Computed values

RPBE on r²SCAN geometries predicts that W migration by the vacancy mechanism in Ti2CN (I41/amd) (an ordered alloy, on Ti's site, paired with a vacancy of Ti) (remark: the same calculation in r2SCAN missed its lab check; diffusion in real samples may be far faster) has an E_a for diffusion, equilibrium c_v, vs. bulk Ti of 9.35 eV.

r²SCAN on HSE06 geometries predicts that interstitial H next to interstitial H in rutile TiO2 (P42/mnm) (charge 0, spin 1, about C1 symmetry, nucleus: O with 3 Ti at 1.87 to 2.03 Å, 5.85 Å from the atom with the most spin) (remark: in a test radical the isotropic part was over 25% off the all-electron value) has a ¹⁷O Fermi contact term of 1.84 MHz and a ¹⁷O anisotropic HFCC A_aniso (A∥ = A_iso + 2A_aniso) of -0.99 MHz.